DFT results

Compound  Space group  System  Method  Calculated electronic gap between occupied and empty levels [eV]
CaZnSb2  No. 12  Ga_Zn center, 1 in 8  DFT (r2SCAN)  0.000
In2Ga2AlAs5  No. 119  Pb_In center, 1 in 6  PBEsol+D3  0.000
Sn2GeS3Se3  P3m1  -  PBEsol+D3(BJ)  0.151
In2Ga3Al3N8  No. 160  As_N center (site 1 of 8), 12.5% As  hybrid DFT (HSE06)  0.000